Simulation summary

formula, symmetry, functional, mixing energy relative to ZrC and NbC in the Fm-3m structure [meV atom⁻¹]
Zr3NbC4, "Pm-3m, #221", LDA, -2.569